Relaxed structures from a DFT study of a free-standing 2.04 nm diameter [100] nanowire of Ir (Fm-3m); 88 atoms per repeat

They can include metastable forms, forms that only their symmetry keeps from distorting, and reference structures, such as a clean host or a free molecule. Many lattices were held, and may come from another functional.

A wire (88 Ir atoms), relaxed in PBEsol:
88
Lattice="3.8524 0 0 0 30.8 0 0 -15.4 26.6736" pbc="T F F"
Ir 1.926 7.7 4.025
Ir 1.926 5.06 4.051
Ir 1.926 10.34 4.051
Ir 0 6.37 5.161
Ir 0 9.03 5.161
Ir 0 3.736 5.311
Ir 0 11.664 5.311
Ir 1.926 2.379 6.621
Ir 1.926 5.004 6.621
Ir 1.926 7.7 6.643
Ir 1.926 10.396 6.621
Ir 1.926 13.021 6.621
Ir 0 6.345 7.948
Ir 0 9.055 7.948
Ir 0 0.984 8.016
Ir 0 3.613 7.952
Ir 0 11.787 7.952
Ir 0 14.416 8.016
Ir 1.926 2.315 9.249
Ir 1.926 13.085 9.249
Ir 1.926 5.006 9.283
Ir 1.926 7.7 9.291
Ir 1.926 10.394 9.283
Ir 1.926 -0.326 9.373
Ir 1.926 15.726 9.373
Ir 0 0.984 10.641
Ir 0 3.646 10.643
Ir 0 6.351 10.641
Ir 0 9.049 10.641
Ir 0 11.754 10.643
Ir 0 14.416 10.641
Ir 0 -1.586 10.697
Ir 0 16.986 10.697
Ir 1.926 -0.475 12.006
Ir 1.926 2.311 11.982
Ir 1.926 5.004 11.987
Ir 1.926 7.7 11.992
Ir 1.926 10.396 11.987
Ir 1.926 13.089 11.982
Ir 1.926 15.875 12.006
Ir 0 -1.612 13.337
Ir 0 1.007 13.337
Ir 0 3.654 13.337
Ir 0 6.355 13.337
Ir 0 9.045 13.337
Ir 0 11.746 13.337
Ir 0 14.393 13.337
Ir 0 17.012 13.337
Ir 1.926 -0.475 14.667
Ir 1.926 2.311 14.691
Ir 1.926 5.004 14.686
Ir 1.926 7.7 14.682
Ir 1.926 10.396 14.686
Ir 1.926 13.089 14.691
Ir 1.926 15.875 14.667
Ir 0 -1.586 15.977
Ir 0 0.984 16.033
Ir 0 3.646 16.031
Ir 0 6.351 16.033
Ir 0 9.049 16.033
Ir 0 11.754 16.031
Ir 0 14.416 16.033
Ir 0 16.986 15.977
Ir 1.926 -0.326 17.3
Ir 1.926 15.726 17.3
Ir 1.926 2.315 17.424
Ir 1.926 5.006 17.391
Ir 1.926 7.7 17.383
Ir 1.926 10.394 17.391
Ir 1.926 13.085 17.424
Ir 0 0.984 18.657
Ir 0 3.613 18.721
Ir 0 6.345 18.726
Ir 0 9.055 18.726
Ir 0 11.787 18.721
Ir 0 14.416 18.657
Ir 1.926 7.7 20.03
Ir 1.926 2.379 20.052
Ir 1.926 5.004 20.052
Ir 1.926 10.396 20.052
Ir 1.926 13.021 20.052
Ir 0 3.736 21.362
Ir 0 11.664 21.362
Ir 0 6.37 21.512
Ir 0 9.03 21.512
Ir 1.926 5.06 22.623
Ir 1.926 7.7 22.649
Ir 1.926 10.34 22.623

A wire (88 Ir atoms), relaxed in r2SCAN:
88
Lattice="3.8524 0 0 0 30.8 0 0 -15.4 26.6736" pbc="T F F"
Ir 1.926 5.042 3.996
Ir 1.926 7.7 3.967
Ir 1.926 10.358 3.996
Ir 0 6.361 5.107
Ir 0 9.039 5.107
Ir 0 3.711 5.263
Ir 0 11.689 5.263
Ir 1.926 2.349 6.579
Ir 1.926 4.987 6.58
Ir 1.926 7.7 6.601
Ir 1.926 10.413 6.58
Ir 1.926 13.051 6.578
Ir 0 3.587 7.922
Ir 0 6.337 7.919
Ir 0 9.063 7.919
Ir 0 11.813 7.922
Ir 0 0.942 7.986
Ir 0 14.458 7.986
Ir 1.926 2.285 9.223
Ir 1.926 13.115 9.223
Ir 1.926 -0.374 9.348
Ir 1.926 4.99 9.26
Ir 1.926 7.7 9.268
Ir 1.926 10.41 9.26
Ir 1.926 15.774 9.348
Ir 0 0.943 10.624
Ir 0 3.623 10.626
Ir 0 6.346 10.624
Ir 0 9.054 10.624
Ir 0 11.777 10.626
Ir 0 14.457 10.624
Ir 0 -1.64 10.679
Ir 0 17.04 10.679
Ir 1.926 -0.53 11.998
Ir 1.926 2.283 11.974
Ir 1.926 4.987 11.983
Ir 1.926 7.7 11.985
Ir 1.926 10.413 11.983
Ir 1.926 13.117 11.974
Ir 1.926 15.93 11.998
Ir 0 -1.67 13.337
Ir 0 0.965 13.337
Ir 0 3.631 13.337
Ir 0 6.348 13.337
Ir 0 9.052 13.337
Ir 0 11.769 13.337
Ir 0 14.435 13.337
Ir 0 17.07 13.337
Ir 1.926 -0.53 14.675
Ir 1.926 2.283 14.7
Ir 1.926 4.987 14.691
Ir 1.926 7.7 14.689
Ir 1.926 10.413 14.691
Ir 1.926 13.117 14.7
Ir 1.926 15.93 14.675
Ir 0 -1.64 15.994
Ir 0 0.943 16.05
Ir 0 3.623 16.047
Ir 0 6.346 16.05
Ir 0 9.054 16.05
Ir 0 11.777 16.047
Ir 0 14.457 16.05
Ir 0 17.04 15.994
Ir 1.926 -0.374 17.326
Ir 1.926 15.774 17.326
Ir 1.926 4.99 17.414
Ir 1.926 7.7 17.406
Ir 1.926 10.41 17.414
Ir 1.926 2.285 17.45
Ir 1.926 13.115 17.45
Ir 0 0.942 18.688
Ir 0 14.458 18.688
Ir 0 3.587 18.752
Ir 0 6.337 18.754
Ir 0 9.063 18.754
Ir 0 11.813 18.752
Ir 1.926 2.349 20.095
Ir 1.926 4.987 20.094
Ir 1.926 7.7 20.072
Ir 1.926 10.413 20.094
Ir 1.926 13.051 20.095
Ir 0 3.711 21.41
Ir 0 11.689 21.41
Ir 0 6.361 21.567
Ir 0 9.039 21.567
Ir 1.926 5.042 22.677
Ir 1.926 7.7 22.707
Ir 1.926 10.358 22.677
